Calculated properties

compound; symmetry; case; method; remark; result
NbSTe; Cm, no. 8; under 1.5 GPa; r2SCAN+rVV10; doubtful: the average over energy may be far from the value at the Fermi level itself, and can even change the other way; DOS near EF (about ±0.4 eV) 0.621 states/eV per atom
Ba2TiRuO6; I4/mmm; -; GAM; -; "DOS near EF (about ±0.4 eV) 0.258 states/eV per atom; spin polarization P close to the Fermi level -88.26 %; max. atomic spin moment ms 1.410 μ_B"
C₂Ge₅Pb₃Si₄; R3m, no. 160; in the unit cell of Sn₃Si₄C₂Ge₅; TASK; -; DOS near EF (about ±0.4 eV) 0.144 states/eV per atom
MoSe₈Sn₂W; P3m1, no. 156; -; rev-vdW-DF2; -; DOS near EF (about ±0.4 eV) 0.297 states/eV per atom
Si₈Ta₅W; Amm2, no. 38; -; GGA-PBEsol; -; DOS near EF (about ±0.4 eV) 0.396 states/eV per atom
GeMnSe₄; C2/m, no. 12; nonmagnetic calculation; r2SCAN+rVV10; -; "DOS near EF (about ±0.4 eV) 0.917 states/eV per atom; ΔE vs. FM start 1693 meV per Mn atom"
Mo₈NbW₂; C2/m, no. 12; (001)-plane biaxial strain: +2.4%; GGA-PBEsol; -; "DOS near EF (about ±0.4 eV) 0.586 states/eV per atom; strain energy 22.51 meV/atom; mean in-plane stress (negative in compression) 9.828 GPa"
C₆VZr₅; C2/m, no. 12; (001)-plane biaxial strain: -2.25%; GGA-PBEsol; -; "DOS near EF (about ±0.4 eV) 0.276 states/eV per atom; strain energy 21.20 meV/atom; mean in-plane stress (negative in compression) -12.38 GPa"
BaCu₂O₃; Cmmm, no. 65; -; HSE; -; DOS near EF (about ±0.4 eV) 0.194 states/eV per atom
Fe3Pt2Pd; Imma; spins alternating (110) planes; r²SCAN; -; "DOS near EF (about ±0.4 eV) 0.849 states/eV per atom; max. atomic spin moment ms 3.333 μ_B; ΔE relative to the FM-initialized calculation 82.29 meV per Fe atom"
Al₃CuTi₂W₁₀; Fmm2, no. 42; (001)-plane biaxial strain: +4.5%; r²SCAN; -; "DOS near EF (about ±0.4 eV) 0.737 states/eV per atom; strain energy 87.33 meV/atom; mean in-plane stress (negative in compression) 18.82 GPa"
Au₉CuLi₂; Cmmm, no. 65; -; GGA-PBEsol; -; "DOS near EF (about ±0.4 eV) 0.268 states/eV per atom; G_Hill 30.24 GPa; polycrystalline Young's modulus (Hill) 84.21 GPa; ν_VRH 0.393; polycrystalline P-wave velocity 3.235 km/s; transverse wave speed cT in a polycrystalline solid 1.360 km/s"
Al₄As₃In₂N₃; Cm, no. 8; -; GGA-PBEsol; -; DOS near EF (about ±0.4 eV) 0.145 states/eV per atom
Cu₄MgMnZn₂; P4/mmm, no. 123; (100)-plane biaxial strain: +3%; optPBE-vdW; -; "DOS near EF (about ±0.4 eV) 0.374 states/eV per atom; max. atomic spin moment ms 3.527 μ_B"
Au₆ScZn; Cm, no. 8; -; GGA-PBEsol; -; "DOS near EF (about ±0.4 eV) 0.485 states/eV per atom; ΔE vs. P4/mmm order 0.873 meV/atom"
AlCo₆Sn₅; Cmmm, no. 65; +3.6% biaxial strain parallel to (010), zero out-of-plane strain; GGA-PBEsol; -; "DOS near EF (about ±0.4 eV) 0.683 states/eV per atom; spin polarization P close to the Fermi level -38.73 %; max. atomic spin moment ms 0.785 μ_B; strain energy 32.02 meV/atom; mean in-plane stress (negative in compression) 9.150 GPa"